According to HSE06 hybrid DFT, Cd₂Si₂AsP₃ (space group C2) (remark: doubtful: it includes the strain energy of another functional's geometry) has an energy of mixing from CdSiP2 and CdSiAs2 in the I-42d structure of 3.604 meV/atom.